DFT results

## Pd4GeSi3 (Pm)
GGA-PBEsol results
heat of formation: -0.6 eV atom⁻¹

## CuSi2P3 (P3m1)
GGA-PBEsol results
density of states within about 0.4 eV of the Fermi energy: 0.366 states/eV per atom